Calculated properties

GeSi4O2S4 [I-4m2, no. 119], carriers: both; full matrix elements in PBEsol, on HSE06's bands; electron mobility μe (full matrix elements) 91 cm²/Vs; mobility of holes computed using the full matrix elements 25 cm²/Vs
InTlF6 [Pmn2_1, no. 31], carriers: electrons; full matrix elements in PBEsol, on HSE06's bands; electron mobility μe (full matrix elements) 49 cm²/Vs
PtNa2H4 [I4/mmm, no. 139], carriers: electrons; full matrix elements in PBEsol, on HSE06's bands; electron mobility μe (full matrix elements) 36 cm²/Vs
Cd2P2Se6 [R-3, no. 148]; full matrix elements in PBEsol, on HSE06's bands; electron mobility μe (full matrix elements) 230 cm²/Vs